Simulation summary

compound & symmetry & method & ΔH$_{f}$ [eV atom⁻¹] \\
\hline
GaScAl2N4 & I-4m2 & RPA@r2SCAN & -1.19 \\